Simulation summary

Calculations on an N atom (bonded to 2 C and Hf) of intact adsorbed Hf(NEtMe)4 on bare β-Si3N4(0001) (coverage 0.67 per nm²) with HSE06 ΔSCF on r2SCAN+rVV10 geometries (remark: its lab check passed, but had no case like this; the surface is metastable, as it has a lower form; partly dissociated, with a bond stretched by over 18%) yield a N 1s BE (vs. E_vac of the adsorbate-free surface, one-point calibration to experiment) of 403.30 eV and a N 1s binding energy shift relative to the substrate peak of 0.64 eV. With PBEsol ΔSCF on r2SCAN+rVV10 geometries, we obtain for an N atom (in C4H12N2Sb; bonded to 2 C and Sb; one of 2 alike) of the adsorbed product of the step O-H* + Sb(NMe2)3 → O-Sb(NMe2)2* + HNMe2 on hydroxylated α-cristobalite SiO2(101) (single silanols, 4.9 OH/nm²) (coverage = 0.61/nm2) (remark: its lab check passed, but had no case like this; the product may have lower forms; less sure, as electrons probably drifted into a level that the hole pulls down) a N 1s BE (vs. E_vac of the adsorbate-free surface, one-point calibration to experiment) of 404.06 eV.